Computed values

Compound & Space group & Method & Remark & Result \\
\hline
C15H11Cl2NO4 & P-1 & r2SCAN + SOC & - & hole-band spin splitting 0.00 meV; coefficient α of the SOC-induced valence-band spin splitting 0.00 eV Å; conduction-band spin splitting Δ$_c$ 0.00 meV; coefficient α of the linear-in-k spin splitting in the conduction band 0.00 eV Å \\
Ca$_3$Y$_3$ScSe$_8$ & R$\bar{3}$m, rhombohedral & r2SCAN+rVV10 & - & imaginary part of the dielectric constant due to interband transitions at 0.5 eV 6.5; imaginary part of the dielectric constant due to interband transitions at 0.75 eV 1.3; imaginary part of the dielectric constant due to interband transitions at 1 eV 0.90; imaginary part of the dielectric constant due to interband transitions at 1.25 eV 0.32; imaginary part of the dielectric constant due to interband transitions at 1.5 eV 0.29; imaginary part of the dielectric constant due to interband transitions at 2 eV 0.55 \\
La$_3$FeInS$_7$ & P6$_3$, hexagonal & r2SCAN shifted to the HSE06 gap & - & absorption threshold for vertical transitions at α = 1 μm⁻¹ 3.57 eV; calculated E$_{onset}$ − E$_g$ 0.92 eV; absorption threshold for vertical transitions at α = 10 μm⁻¹ 4.42 eV; direct absorption coefficient at 589 nm 0.00 per μm; ideal solar conversion efficiency of a 0.5 micron thick PV cell without phonon-assisted absorption 1.6 % \\
W$_2$Mn$_5$SiB$_2$ & P4/mbm, tetragonal & r2SCAN & - & V/N 10.6 Å³/atom \\
PbCu$_2$(SeO$_3$)$_3$ & P$\bar{1}$, triclinic & r2SCAN & - & d$_{NN}$(Se–O) 1.69 Å; d$_{NN}$(Cu–O) 1.92 Å; d$_{NN}$(Pb–O) 2.42 Å \\
Sr12Pd6In & Im-3 & r2SCAN & - & μ_Sr 0.03 Bohr magnetons; μ_Pd 0.04 Bohr magnetons; μ_In 0.18 Bohr magnetons \\
C$_{10}$H$_9$NO$_4$ & P$\bar{1}$, triclinic & r2SCAN+rVV10 & - & mean C Bader volume 9.8 Å³; mean H Bader volume 5.3 Å³; mean O Bader volume 16.3 Å³; mean N Bader volume 6.7 Å³ \\
Ni2PdTe2 & C2/c & r2SCAN & - & volume-normalized absorption cross section of a small nanosphere in water (400–700 nm) 22 μm²/μm³; volume-normalized absorption cross section of a small nanosphere in water (700–1350 nm) 5.1 μm²/μm³ \\
Ti2Nb2Ir & I4/mmm & r2SCAN & metallic, and in good metals electrons carry most of the heat & B/G 2.92; longitudinal sound velocity 5.24 km/s; transverse sound velocity 2.54 km/s; mean sound speed 2.86 km/s; Debye temp. 335 K; minimum lattice thermal conductivity 0.89 W/mK \\
C$_5$H$_4$ClNO$_2$ & P2$_1$/c, monoclinic & HSE06 & - & calculated bandgap energy 3.03 eV \\
Nd$_3$IrO$_7$ & P2$_1$/c, monoclinic & r2SCAN & - & average Bader charge of Nd 2.21 e; average Bader charge of Ir 2.02 e; average Bader charge of O -1.24 e \\
Ba8RhAs3Cl4 & R-3m & r2SCAN+rVV10 & - & V/N 35.0 Å³/atom \\
Na$_3$Cd$_2$PtO$_6$ & C2/m, monoclinic & r2SCAN & - & ω$_p$ 1.27 eV; √⟨v_F²⟩ 1.38 ×10⁵ m/s; bulk resistivity × electron mean free path 46.5 ×10⁻¹⁶ Ω m²; ω$_p$,min 0.89 eV; maximum plasma frequency 1.45 eV; best-axis ρλ 38.4 ×10⁻¹⁶ Ω m² \\
Ca3Ga4O9 & Cmm2 & GW (G₀W₀@r2SCAN) & - & calculated bandgap energy 5.35 eV \\
Sr$_4$YTi$_3$O$_{12}$ & Im$\bar{3}$m, cubic & HSE06 & - & calculated bandgap energy 0.00 eV \\
AcTeBr & Pnma & r2SCAN+rVV10 shifted to the HSE06 gap & - & index of refraction along a at a wavelength of 589 nm 2.80; n (E ∥ b, λ = 589 nm) 2.80; n (E ∥ c, λ = 589 nm) 2.68 \\